Computed values

| crystal | space group | case | theory | remark | electron band mass [m0] | observed |
|---|---|---|---|---|---|---|
| rhombohedral Sc<sub>2</sub>Al<sub>3</sub>BN<sub>6</sub> | #146 | +2% equibiaxial strain in (0001) | DFT (PBEsol) | - | 1.18 | - |
| C18H4Cl4As4S4 | P-1 | +3% uniaxial strain along [001], other dimensions held | HSE06+D3(BJ) | doubtful | 3.12 | - |
| tetragonal Rb<sub>2</sub>CaMgSb<sub>2</sub> | #115 | constrained to the Rb<sub>2</sub>CaMgBi<sub>2</sub> lattice | vdW-DF3-opt2 | - | 0.14 | - |
| HgPbTe2 | P63mc | - | DFT (LDA) | - | 0.11 | - |
| C18H16S2 | P21/c | at 4.5 GPa | optB88-vdW | - | 2.35 | - |
| monoclinic C<sub>5</sub>H<sub>12</sub>N<sub>2</sub>S | #14 | pressure: 2 GPa | r2SCAN+D3(BJ) | doubtful | 3.56 | - |
| MgSnO3 | P4mm | on the lattice of MgTiO3 | r2SCAN+rVV10 | - | 0.28 | - |
| triclinic C<sub>4</sub>H<sub>8</sub>N<sub>2</sub>O<sub>2</sub>Se | #2 | -1% equibiaxial strain in (010) | r2SCAN+D3(BJ) | doubtful: the cell may not be fully relaxed | 3.96 | - |
| tetragonal TiGeO<sub>4</sub> | #141 | constrained to the ZrGeO<sub>4</sub> lattice | SCAN+rVV10 | - | 2.75 | - |
| tetragonal dialuminum tritelluride (Al<sub>2</sub>Te<sub>3</sub>) | #109 | - | DFT (LDA) | - | 0.36 | - |
| Rh4Sb4SeS3 | R3 | +1.5% biaxial strain in the (0001) plane | hybrid DFT (HSE06) | - | 1.80 | - |
| C5H5Cl3Ti | P21/m | at 2 GPa | DFT (LDA) | doubtful | 2.96 | - |
| Pb2ZrTiO6 | P4/mmm | - | DFT (r2SCAN) | doubtful | 0.82 | - |
| tetragonal Li<sub>2</sub>PbNb<sub>2</sub>O<sub>7</sub> | #139 | - | SCAN | - | 0.46 | - |
| monoclinic ruthenium tetraoxide (RuO<sub>4</sub>) | #15 | - | r2SCAN+D3(BJ) | - | 2.36 | - |
| rhombohedral YSc<sub>2</sub>Ga<sub>2</sub>N<sub>5</sub> | #160 | - | DFT (r2SCAN) | - | 0.35 | - |
| AuAgC4P4 | P2/c | - | DFT (PBEsol) | - | 0.61 | - |
| tetragonal BeMnS<sub>2</sub> | #122 | pressure: 1.5 GPa | DFT (r2SCAN) | - | 1.66 | - |
| rhombohedral SnSi<sub>5</sub>C<sub>6</sub> | #146 | -3% strain applied along the [0001] axis | WC | - | 0.34 | - |
| hexagonal lead monosulfide (PbS) | #186 | -2% equibiaxial strain in (0001) | r2SCAN+rVV10 | - | 0.19 | PbS (Fm-3m): electron mass = 0.16 m_e (300 K, n-type, 1-17e17 cm-3, apparent Faraday mass assuming spherical energy surfaces, Faraday rotation) |
| tetragonal Ca<sub>4</sub>Sn<sub>3</sub>O<sub>10</sub> | #139 | - | mBEEF | - | 0.34 | - |
| Y2SeH4 | R-3m | - | MGGAC | - | 0.55 | - |
| tetragonal AgLi<sub>2</sub>PSe<sub>4</sub> | #121 | - | DFT (r2SCAN) | doubtful | 0.50 | - |
| MgIn2SiN4 | I-42m | +2.4% biaxial strain in the (001) plane, other dimensions held | LAK | - | 0.21 | - |
| monoclinic Cs<sub>3</sub>K<sub>3</sub>H<sub>4</sub>F<sub>2</sub> | #5 | - | hybrid DFT (HSE06) | doubtful | 0.79 | - |
| hexagonal Na<sub>2</sub>SeS | #186 | - | LMBJ | - | 0.60 | - |
| tetragonal calcium titanium trioxide | - | +2.4% strain along the [100] axis, no transverse cell relaxation | hybrid DFT (HSE06) | doubtful | 0.80 | - |
| cubic PbTi<sub>2</sub>SiO<sub>6</sub> | #225 | pressure: 8 GPa | DFT (PBEsol) | doubtful | 0.59 | - |
| monoclinic C<sub>4</sub>H<sub>3</sub>Cl<sub>2</sub>NS | #14 | pressure: 6 GPa | MS2 | - | 1.20 | - |
| C7H8S | P21 | +1.2% biaxial strain in the (010) plane | r2SCAN+D3(BJ) | - | 1.37 | - |
| monoclinic GeCl<sub>3</sub>F<sub>3</sub>Si | #12 | pressure: 4 GPa | r2SCAN+D3(BJ) | - | 0.74 | - |
| Pb2BiTaO6 | C2/m | - | DFT (PBEsol) | - | 0.43 | - |